{"formula": "rhombohedral Ni3Sn2Ti2", "sg": "R3m", "xc": "DFT-r2SCAN", "CIE L*": 73, "a* value": -2, "b* value": -2, "C* value in CIELAB color space": 3}
{"formula": "triclinic Br2Cl2CuFe", "sg": "P1", "xc": "r2SCAN+U+rVV10", "magnetic moment [μB per atom]": 0.0}
{"formula": "tetragonal Cd2Eu4PbTl", "sg": "P4/mmm", "xc": "DFT-r2SCAN", "Pb 6p PDOS per atom integrated over occupied states": 3.0, "centre of gravity of the occupied Pb 6p states with respect to the Fermi energy [eV]": -1.56}
{"formula": "monoclinic CaMn3O14P4", "sg": "P2_1/c", "xc": "DFT-HSE06", "computed VBM–CBM gap [eV]": 5.3}
{"formula": "monoclinic P3PdSr2", "sg": "P2_1/c", "xc": "DFT-r2SCAN", "ΔE_f [eV/atom]": -1.0}
{"formula": "trigonal Cr2CsO8Y", "sg": "P-3m1", "xc": "DFT-r2SCAN", "V_zz(Cr) [×10²¹ V/m²]": -0.41, "electric field gradient asymmetry η at the chromium nucleus": 0.00, "Cr quadrupolar coupling constant C_Q (absolute value) [MHz]": 1.49, "highest Cr NQR frequency [MHz]": 0.747}
{"formula": "orthorhombic Hf3IrN", "sg": "Cmcm", "xc": "DFT-r2SCAN", "CIE L*": 76, "a* value": -2, "b* value": 6, "C* value in CIELAB color space": 7}
{"formula": "triclinic C7H7NO5S", "sg": "P-1", "xc": "r2SCAN+rVV10 shifted to the HSE06 gap", "refractive index at 589 nm in a direction 22° from the a axis": 1.53, "refractive index for 589 nm light polarised at an angle of 33° to the b-axis": 1.92, "n (λ = 589 nm, E at 25° to c)": 1.94}
{"formula": "rhombohedral AgTe8V4", "sg": "R-3m", "xc": "r2SCAN+rVV10", "absolute value of the spin moment μ_S at the V site (SOC included) [μB]": 1.68}
{"formula": "orthorhombic BaPt5Sn2", "sg": "Immm", "xc": "DFT-r2SCAN", "ΔE_f [eV/atom]": -0.5}
{"formula": "monoclinic Ag2MnO6Tl2", "sg": "C2/m", "xc": "DFT-r2SCAN", "E_hull [meV atom⁻¹]": 73, "cohesive energy E_c [eV/atom]": 3.63, "ρ [g/cm^3]": 7.63, "formation energy per atom including spin-orbit coupling [eV/atom]": -0.867}
{"formula": "monoclinic Mo4Ti2V5", "sg": "C2/m", "xc": "DFT-r2SCAN", "ΔE_f [eV/atom]": -0.1}